Simulation summary

clean a-Al2O3 slab, surface Al atom (bonded to 4 O; 2.2 Å below the adsorbate-free surface's top heavy atom) beside intact adsorbed pyridine, coverage 0.90 per nm² by PBEsol ΔSCF on r2SCAN+rVV10 geometries (remark: one small patch, and a learned potential made the glass; a bond of the surface opens) -> Al 2p3/2 core-level shift with respect to the substrate line 0.36 eV
cubic Mo3Al [Pm-3n, no. 223], Cr3Si-type structure, in tension along [110], other stresses relaxed by PBEsol -> true tensile stress at 15% strain 28.9 GPa, true tensile stress at 17.5% strain 30.5 GPa, true tensile stress at 20% strain 31.3 GPa, true tensile stress at 22.5% strain 31.5 GPa, true tensile stress at 25% strain 31.1 GPa, true tensile stress at 27.5% strain 30.4 GPa
m-zirconium oxide, Pt-for-Zr substitution, charge +1, spin 1/2, about C1 symmetry, nucleus: O with 1 Pt at 1.96 Å and 2 Zr at 2.06 to 2.18 Å, 2.71 Å from the atom with the most spin by HSE06 -> isotropic ¹⁷O HFCC -2.30 MHz, ¹⁷O anisotropic hfi parameter (A∥ − a)/2 -3.48 MHz, quadrupolar coupling constant χ of oxygen-17 -7.90 MHz, electric field gradient asymmetry parameter 0.16, integrated spin magnetization in the atom's Voronoi volume 0.018 electrons, integrated p spin density inside the atomic PAW sphere 0.013 electrons
Ge-Si bond oxidation in an aqueous medium with ClO⁻ as the oxidant (SiGe represented by a Ge(SiH3)2(OH)-SiH3 cluster), 3 further explicit waters, etchant at 1 mol/L, multistep oxidation by r2SCAN-D4/SMD//B3LYP-D4 (remark: this method missed its lab check; only the oxidant's O transfer was searched, and its Cl transfer may be much faster; ωB97M-V's barriers for Ge and SiGe are far above those from measured etch rates) -> free energy of activation ΔG_act (25 °C, max. rise from reactants or any prior minimum) 33.9 kJ/mol, log10 of the reaction rate per bond in 1/s from the Eyring equation at 25 °C with 1 M etchant 6.9
O vacancy next to 2 substitutional N on 2 neighboring O sites, near the interface of amorphous SiO2 on amorphous InGaZnO4, 6.4 Å into the amorphous InGaZnO4 from interface 1 by HSE06 (remark: one site in one model; one charge is only metastable; the defect moves or rebonds away from this site; a nearby site is lower; a lower state of another sort isn't counted; includes a wider rearrangement of the stack; an unsure charge correction; this method missed its lab check) -> +5/+4 trap level above the valence band edge of amorphous InGaZnO4 4.91 eV
B-niobia, Pt in an interstitial position by DD-RSH-CAM (remark: this charge state isn't settled) -> d_min(Pt–O), q = +6 1.92 angstrom, d_min(Pt–O), q = +5 1.92 angstrom, d_min(Pt–O), q = +4 1.94 angstrom, d_min(Pt–O), q = +2 1.99 angstrom
non-crystalline In–Ga–Zn oxide with [In]:[Ga]:[Zn] = 1:2:1, O atom (bonded to 3 In and 1 Ga; 3.71 Å from the defect) at an O vacancy with one H 3.9 Å away (charge -1; as H on metal; the missing O was bonded to 1 In and 2 Ga; the metals nearest to the vacant site are In at 1.4 Å, Ga at 1.7 Å, Zn at 2.2 Å, Ga at 2.8 Å and Zn at 3.6 Å) by HSE06 on r2SCAN geometries (remark: such values missed their lab check; a learned potential made the glass; metals trap two of the electrons, and in HSE06 such forms are almost never as stable as charge +1; the sign means little, as η is near 1) -> ¹⁷O quadrupolar coupling constant C_Q 2.35 MHz
gas-phase dissociative ionization e⁻ + Ga(NHMe)3 → Ga(NHMe)2⁺ + NHMe + 2 e⁻ by CCSD(T)//ωB97X-D3(BJ) (remark: not checked against measurements) -> thermochemical reaction threshold ΔE(0 K) 9.94 eV